[r²SCAN+rVV10] a-Si2N2O with mixed termination (1.7 NH2 + 3.4 OH + 3.4 NH per nm²), SiH4 adsorbed, supercell area of 1.18 nm² (remark: not checked against measurements; one patch of a glass that a learned potential made; the slab has a lower form): molecular adsorption energy (negative if bound) = -0.30 eV
[r²SCAN+rVV10] bare Cu(111), RuO4 adsorbed on a full inhibitor layer of pyridine (bound by pyridine → C5H4N* + ½ H2; 4.7 per nm²), less one molecule per cell,, 1.48 nm² cell (remark: not checked against measurements): molecular adsorption energy (negative if bound) = -3.63 eV